compound & symmetry & measured & functional & remark & result \\
\hline
4H-SZn & P6$_3$mc & SZn (phase not stated): static permittivity 8.7 & PBEsol & - & static dielectric constant 8.9 \\
Cr$_3$Fe$_5$ & Cmmm & - & LDA & doubtful & volume 10.1 Å³/atom \\